Computed values

Hf2AlSi2 (Immm), +1.6% biaxial strain in the (010) plane, other dimensions held | vdW-DF3-opt2 | density of states within about 0.2 eV of the Fermi energy: 0.426 states/eV per atom
Ca2CdO3 (Immm) | GGA-PBEsol | hole eff. mass (directional harmonic avg.): 1.100 m_e | G_Hill: 66.37 GPa | Young's modulus E in the Hill approximation: 168.8 GPa | ν (Hill average): 0.272 | aggregate compressional wave velocity V_P: 6.520 km s⁻¹